Simulation summary

| compound | case | method | remark | proportion of the band due to the named motion [%] |
|---|---|---|---|---|
| hydroxylated α-Al2O3(0001) slab bearing 15.3 bridging OH per square nanometer of surface | band of the Al-O stretch of OH bonded to two Al (mixed with the motion of the slab's own bonds; 3 modes per cell) at the reacting site after the step O-H* + HfI4 → O-HfI3* + HI, 1.4 nm² cell | r2SCAN+rVV10 | the product may have lower forms; less sure, as it couples to atoms that were held | 54 |
| H-terminated 4H-SiC(11-20) (apart from the reaction site) | band of the umbrella of SiH3 bonded to C (mixed with the bend of SiH bonded to three C; one mode per cell) at the reacting site after the step SiH4(g) → SiH3* + H* (at two bonded surface atoms (bare Si and bare C)), 1.1 nm² cell | r2SCAN+rVV10 | the product may have lower forms | 75 |
| H–Ge(100)(2×1) with one Ge–H bond per dimer atom | band of the wag of CH2 bonded to C and N (mixed with the umbrella of CH3 bonded to C; 3 modes per cell) at the reacting site after the step Ge-H* + Hf(NEtMe)4 → Ge-Hf(NEtMe)3* + HNEtMe, 1.3 nm² cell | r2SCAN+rVV10 | the product may have lower forms | 56 |
| otherwise H-covered Si(110) | band of the Ge-Si stretch of SiH2 bonded to Cl and Ge (mixed with the motion of the slab's own bonds; one mode per cell) at the reacting site before the step SiH2Cl* → SiH* + HCl(g) (at two bonded surface atoms (Ge-SiH2Cl and Ge-H)), 1.3 nm² cell | r2SCAN+rVV10 | less sure, as it couples to atoms that were held | 74 |
| α-cristobalite SiO2(101) with 4.9 single silanols per nm² | band of the twist of CH2 bonded to C and N (mixed with the rock of CH3 bonded to C; the lower in wavenumber of 2 such; one mode per cell) at the reacting site after the step O-H* + Hf(NEtMe)4 → O-Hf(NEtMe)3* + HNEtMe, 1.6 nm² cell | r2SCAN+rVV10 | the product may have lower forms | 74 |
| bare Ru(0001) surface | band of the up-and-down vibration of H bonded to three Ru (one mode per cell) at the reacting site before the step Et* + H* → C2H6 (earlier: C2H6 dissociates at a bond to H), 1.0 nm² cell | r2SCAN+rVV10 | - | 76 |
| GaN(0001) with 0.75 ML NH2 and 0.25 ML NH3 on the top-layer Ga atoms | band of the torsion of NH2 bonded to Ga (the 4th highest in wavenumber of 4 such; 2 modes per cell), 1.0 nm² cell | r2SCAN+rVV10 | the slab has an unscreened polarization field; less sure, as it couples to atoms that were held | 76 |
| bare W(110) surface | band of the up-and-down vibration of H bonded to three W (mixed with the in-plane vibration of H bonded to three W; 2 modes per cell) at the reacting site after the step H2 → H* + H* (H2 dissociates at a bond to H), 1.1 nm² cell | r2SCAN+rVV10 | the product may have lower forms | 60 |
| β-Si3N4(0001) with 6.0 NH2/nm² and 6.0 NH/nm² | band of the torsion of NH2 bonded to N (mixed with the skeletal bend at Mo bonded to four F and two N; one mode per cell) at the reacting site after the step N-MoF5* + N2H4 → N-MoF4(NHNH2)* + HF (earlier: MoF6 binds at N-H and loses F as HF; one surface proton had also moved), 1.5 nm² cell | r2SCAN+rVV10 | the product may have lower forms; less sure, as it couples to atoms that were held | 49 |
| hydroxylated m-HfO2(001) with 7.6 bridging OH/nm² | band of the rock of CH3 bonded to Si (the highest in wavenumber of 3 such; 3 modes per cell) at the reacting site after the step O-H* + SiMe3(NMe2) → O-SiMe3* + HNMe2, 1.1 nm² cell | r2SCAN+rVV10 | the product may have lower forms | 71 |
| bare AlN(10-10) | band of the umbrella of CH3 bonded to Si (mixed with the umbrella of CH3 bonded to Al and Si; 2 modes per cell) at the reacting site after the step SiMe3(NMe2) → SiMe3* + NMe2*, 0.9 nm² cell | r2SCAN+rVV10 | the product may have lower forms | 58 |